First-principles data

| Compound | Symmetry | Theory | Result |
|---|---|---|---|
| Fe2Pd8Au | C2/m, no. 12 | r²SCAN | slope of ln(magnetic moment) vs. ln(volume) 0.10; bulk modulus B 175 GPa |
| CsRb3K2Sb2 | P3m1, no. 156 | r²SCAN+rVV10 | ΔE(VB1–VB2) 0.04 eV |